Simulation summary

C solute in (001)-oriented Si in contact with Sb at Δμ = −0.45 eV by r2SCAN → surface energy 0.775 J/m², clearing potential -1.07 eV, distance to a phase boundary 0.62 eV, segregation energy 0.145 eV
germanium in silicon (001) strained by −3% and exposed to antimony at Δμ = −0.42 eV by our DFT code (r2SCAN) → surface energy 0.813 J/m², mean surface stress -0.675 N/m, distance to a phase boundary 0.57 eV, segregation energy -0.0563 eV
gallium in germanium (001) strained by −3% and exposed to bismuth at Δμ = −0.25 eV by VASP (PBE) → surface energy 0.561 J/m², mean surface stress -0.410 N/m, distance to a phase boundary 0.25 eV, segregation energy 0.0388 eV
thulium borate (TmBO3) (space group Cmcm) by r2SCAN, for its lowest face (remark: 4f levels left out) → surface energy 0.84 J/m², ionisation energy of the face 6.53 eV